DFT results

| compound | space group | method | result | measured |
|---|---|---|---|---|
| SrMn2P2 | #139 | r2SCAN meta-GGA | net magnetization 0.00 μB per atom | - |
| magnesium boronitride (Mg3BN3) | #185 | r2SCAN meta-GGA | net magnetization 0.00 μB per atom | - |
| digallium pentatelluride (Ga2Te5) | #12 | r2SCAN meta-GGA | calculated density 5.25 g/cm^3; energy relative to competing phases -7 meV atom⁻¹; cohesion energy 2.72 eV per atom | Ga2Te5 (tetragonal, I4/m): density 5.85 g/cm³ (single crystal, directly measured density) |
| Sr2Sc2Ge2O | #139 | r2SCAN meta-GGA | volume per atom 22.6 Å3/atom | - |